crystal	space group	theory	volume [A^3/atom]
Cu2Be2O5	P1	DFT-r2SCAN	10
Mg3Ge2O5(OH)4	P31m	HSE06+D3	10
AgBi4GaSn2	Cm, no. 8	r2SCAN+rVV10	31
HfMgZn2	Cmcm, no. 63	DFT-r2SCAN	18